GaAl2P3 (I-4m2) (+1% biaxial strain in the (001) plane) was studied in PBEsol+D3(BJ), where its energy difference ΔE with respect to the unstrained lattice equals 1.588 meV/atom and its mean in-plane normal stress in the tension-positive convention equals 1.264 GPa.
cubic TaNi₅ (F4̄3m) (+2.4% strain applied along the [111] axis) was studied in PET-MAD-S 1.6 (machine-learned potential), where its energy difference ΔE with respect to the unstrained lattice equals 6.323 meV/atom and its applied uniaxial stress (σ > 0 for tension) equals 7.228 GPa.
zinc-blende BeS (F-43m) (+3% biaxial strain in the (001) plane) was studied in r2SCAN, where its energy difference ΔE with respect to the unstrained lattice equals 13.25 meV/atom and its mean in-plane normal stress in the tension-positive convention equals 4.782 GPa.
rhombohedral InGaN₂ (R3m) ((0001)-plane biaxial strain: +2%) was studied in GFN1-xTB (tight binding), where its energy difference ΔE with respect to the unstrained lattice equals 5.865 meV/atom and its mean in-plane normal stress in the tension-positive convention equals 3.025 GPa.